Calculated properties

Task: estimate the PBE+D3(BJ) result for ScBi2SbTe6 (space group R3m) (+1.2% biaxial strain in the (0001) plane).
Answer: conduction-band effective mass 0.31 m_0

Q: What does PBE+D4 give for NaBiO2 (space group C2/c) (-1.5% uniaxial strain along [001])?
A: The conduction-band effective mass is 0.36 m_0.

Q: What does LDA give for AlIn2Ga3N6 (space group Cm)?
A: The volume is 12.3 Å3/atom.

Q: What does GGA-PBEsol give for monoclinic LiGaSiO4 (space group C2/m)?
A: The lowest optical phonon frequency at Γ (imaginary shown as negative) is 100.9 cm⁻¹, the direction-averaged optical dielectric constant is 3.439 and the directionally averaged long-wavelength refractive index is 1.854.

Q: What does GGA-PBEsol give for cubic TiP (space group Fm-3m) (started as rocksalt)?
A: The mass per unit volume is 4.356 g/cm3, the average nearest-neighbor distance ⟨dNN⟩ is 2.468 Å, the lattice parameter a is 4.935 Å and the shortest distance between titanium and a neighbouring atom is 2.468 Å.
As measured, TiP (P63/mmc) has a density of 4.08 g/cm³ (crystal or theoretical maximum density).

Q: What does MACE-MPA-0 (machine-learned potential) give for hexagonal KNbNCl (space group P-6m2) (remark: without LO-TO splitting)?
A: The highest Γ-point phonon frequency is 553 cm⁻¹.

Task: estimate the PET-OMat-S (machine-learned potential) result for an ultrathin sheet of AlBr3 (remark: without LO-TO splitting).
Answer: highest Γ-point phonon frequency 389 cm⁻¹

Task: estimate the TPSS result for PbSnSeTe (space group R3m) (-1.2% biaxial strain in the (0001) plane).
Answer: volume 30.7 Å3/atom

Q: What does GGA-PBEsol give for orthorhombic Fe2PtCo (space group Cmmm)?
A: The heat of formation is -0.05 eV/atom.

Q: What does PET-OMat-S (machine-learned potential) give for Al3AsSb2 (space group P3m1) (-3% uniaxial strain along [11-20])?
A: The strain energy is 6.756 meV per atom and the applied uniaxial stress (σ > 0 for tension) is -2.598 GPa.

Task: estimate the GGA-PBE result for monoclinic NiCu2Al (space group P2/m).
Answer: lattice parameter a 4.227 Å, length of lattice vector b 2.726 Å, lattice parameter c 4.363 Å, mass per unit volume 7.283 g/cm3, average nearest-neighbor distance ⟨dNN⟩ 2.515 Å and lattice parameter β (conventional cell) 105.2 deg

Task: estimate the PBE+D3(BJ) result for trigonal Te (space group P3221) (-1.5% uniaxial strain along [1-100]).
Answer: lattice parameter a 4.266 Å, lattice parameter c 6.000 Å, mass per unit volume 6.658 g/cm3, average nearest-neighbor distance ⟨dNN⟩ 2.918 Å, minimum distance from Te to its nearest neighbors 2.918 Å and longest Te–X distance (X = first-shell neighbor) 2.922 Å
In the lab, unstrained Te (hexagonal-rhombohedral, P3121) shows a density of 6.24 g/cm³ (293 K). In the lab, unstrained Te (α (γSe type), P3121) shows a = 4.457, c = 5.926 Å (298 K).